Calculated properties

compound  symmetry  system  functional  remark  result
wurtzite Al0.67Sc0.33N(0001) film sandwiched between two Pt(111) electrodes under short-circuit boundary conditions  -  8 cation planes thick, ordered alloy with zigzag chains of the rarer cation, fcc Pt strained to fit the film, abrupt single-domain model, with Ga in place of all the outermost cations at its top interface  LDA on r2SCAN+rVV10 geometries  not checked against measurements  change in mean electron barrier of both interfaces on polarization reversal (Pup − P_down) 0.09 eV; [E(P↑) − E(P↓)]/A -0.54 J/m^2
Rh atom occupying an W site in amorphous W2N  -  average over sites  RPBE on r2SCAN geometries  not checked against measurements; a learned potential made the glass; only 2 sites gave a value; sites were chosen for an easy hop of the host's atom  vacancy-hop activation energy relative to W self-diffusion (migration barrier difference minus binding energy) -0.36 eV
aqueous cleavage of the Si-O bond of Si(OH)3-OAl(OH)3⁻ (a cluster model of a silicate of Al) by F⁻  -  associative attack at 1 molar etchant, with 3 more water molecules included explicitly  ωB97M-V/SMD//B3LYP-D4  this method missed its lab check; the change with temperature is unreliable; continuum solvation is poor at so high a charge; the metal has fewer neighbors than in many solids, so may react far more easily than its film; the metal may hold too few waters; forms with a further bridge, which can be much lower, were left out  ΔG‡ at 80 °C (maximum rise in G from the reactants or any prior minimum) 103.8 kJ mol⁻¹; log10 of the per-bond transition state theory rate in s⁻¹ at 80 °C in 1 M etchant -2.5
amorphous indium gallium zinc oxide with an atomic ratio of In:Ga:Zn = 1:3:6  -  O atom (bonded to 4 Zn at 1.93 to 1.95 Å), quenched structure 6, no defects  HSE06 on r2SCAN geometries  such values missed their lab check; a learned potential made the glass  ¹⁷O quadrupole coupling constant (C_Q) -1.26 MHz
Al(CH3)2Cl* → Al(CH3)2* + Cl* on F-precovered, Al-terminated Al3Ta(110) (15.1 F/nm²)  -  lateral cell area: 1.4 nm²  harmonic transition-state theory on rev-vdW-DF2  this method missed its lab check on clean surfaces' barriers; the layer has a lower arrangement that the search missed; the surface itself rearranges; counts from the reactant's rearranged layer; the search may have missed a lower arrangement of the layer; may include a further rebuilding of the surface; any barrier to entering the layer is left out; may be too fast, as any rise to the separated fragments isn't counted  log10 of the probability of reaction per impinging gas molecule at 300 °C, provided the layer does not block it 0.0
otherwise H-covered diamond(001)-2×1  -  reaction PH2* → PH* + H* (decomposition of an adsorbed fragment; the group's H moves to a surface C atom that is bonded to its site) at the two atoms of one dimer (C-PH2 and bare C), 1.01 nm² cell  HSE06-D3(BJ)//r2SCAN+rVV10  r2SCAN+rVV10 missed its lab check on barriers  forward reaction barrier, Ea,fwd 0.70 eV; Ea,rev 1.78 eV
HCO adsorbed on Mo(321) precovered with 2.7 CH2CHCH2 per nm²  -  1.11 nm² cell  r2SCAN+rVV10//rev-vdW-DF2  the same calculation in rev-vdW-DF2 missed its lab check on clean surfaces  E_f [CH4(g)/H2O(g)/H2(g) reference] 0.48 eV; weakening of adsorption relative to the clean surface (positive if weaker) 0.27 eV
low-cristobalite SiO2(101) (single-silanol coverage: 4.9 nm⁻²)  -  band of the bend of OH bonded to Si (mixed with the Si-O stretch of O bonded to Mo and Si; 2 modes per cell) at the reacting site before the step O-Mo(NMe2)3* → O-MoH(NMe2)2* + MeN=CH2 (earlier: Mo(NMe2)4 binds at O-H and loses NMe2 as HNMe2), A_cell = 1.6 nm²  r2SCAN+rVV10  such values missed their lab check in r2SCAN+rVV10  harmonic vibrational frequency (intensity-weighted average) 1033 cm-1
bare m-HfO2(001) surface  -  ordered monolayer of the phosphonic acid C6H2F5O3P (R-PO(OH)2 → RPO3H* + H*, R = pentafluorophenyl, H* on a surface anion)  optB88-vdW on rev-vdW-DF2 geometries  not checked against measurements; the surface may rebuild to a lower form; a small difference, which magnifies errors; at one density or more, protons moved, so the layer isn't quite the equation's product; at one density or more, includes a rearrangement of the surface  differential reaction energy per molecule from 2.53 to 3.79 molecules/nm² (negative = favorable) -2.9 eV
clean (0001) surface of β-Si3N4  -  N atom (bonded to 2 C and Si, and to Si of the surface; N-C 1.49 to 1.51 Å, N-Si 2.13 Å, N-surface Si 1.81 Å) of intact adsorbed SiH2(NEt2)2, surface coverage 0.67 nm⁻²  r2SCAN+rVV10  the surface is metastable, as it has a lower form; partly dissociated, with a bond stretched by over 18%; at best metastable, as a reacted form is lower  vertical distance above the highest heavy atom of the adsorbate-free surface 1.5 Å
reaction Ru(hfac)2(CO)2(g) + 6 NH3(g) → Ru(s) + 6 HCN(g) + 6 CO(g) + H2(g) + 12 HF(g)  -  hfac: hexafluoroacetylacetonate  ωB97M-V with measured sublimation enthalpies  this method missed its lab check  reaction enthalpy at 298 K 8.26 eV
gaseous TeMePh  -  name: methyl(phenyl)tellurium  ωB97M-V//ωB97X-D3(BJ)  -  E(cation, optimized) − E(cation, neutral geometry) -0.04 eV
one Pd atom filling a single Si vacancy 0.4 Å beneath the Sc-terminated (010) facet of ScSi  -  in the c < a < b setting  BEEF-vdW on rescaled rev-vdW-DF2 geometries  the same calculation in rev-vdW-DF2 missed its lab check on pure metals  energy to replace one silicon atom with palladium using the elemental solids as reservoirs 0.35 eV
bixbyite In2O3  Ia-3  Al on In's site next to Hf on In's site, charge +1, on the In site with 6 O at 2.18 Å and the In site with 6 O at 2.13 to 2.23 Å  r2SCAN  -  net Bader charge of one oxygen atom located 0.8 Å from the centre of the defect -1.40 e; net Bader charge of one oxygen atom located 2.4 Å from the centre of the defect -1.37 e; q_Bader(O) averaged over 2 atoms 2.5 Å from the defect center -1.31 e; net Bader charge of one oxygen atom located 2.6 Å from the centre of the defect -1.38 e; net Bader charge of one indium atom located 2.7 Å from the centre of the defect 1.92 e; net Bader charge of one oxygen atom located 2.9 Å from the centre of the defect -1.38 e
transition state for diffusion of B into the N-terminated ε-TaN(10-11) surface  -  B coverage 1.2 atoms/nm², between the most stable subsurface sites at depths of up to 2.15 Å and 2.15–4.3 Å  rev-vdW-DF2  the saddle leads to a state with a displaced host atom  B height above the topmost atoms of the clean surface -3.51 Å; nearest B–N separation 1.56 Å; nearest B–Ta separation 2.04 Å; net charge on boron (Bader partitioning) -0.21 e
(01-12) InF3  -  ligand transfer F* + BCl3 → Cl* + BFCl2, which hands Cl to a top In atom (originally bonded to 6 F; already with 2 Cl in place of as many F), A = 1.17 nm² per surface cell  r2SCAN+rVV10  other bonds change too; the product has a lower form  ΔZPE of reaction (separated reactants → separated products) 0.03 eV